r2SCAN+rVV10 run on hexagonal BaPdSb (barium palladium antimonide) in P6_3/mmc, No. 194 finished: ratio of absorption cross-section to particle volume for a small sphere suspended in water at wavelengths of 400 to 700 nm = 31 μm²/μm³, ratio of absorption cross-section to particle volume for a small sphere suspended in water at wavelengths of 700 to 1350 nm = 7.3 μm²/μm³
r2SCAN+rVV10 run on C11H13FN2O5 in P-1 finished: C45 = -1.2 GPa, C46 = 1.5 GPa, C56 = -3.3 GPa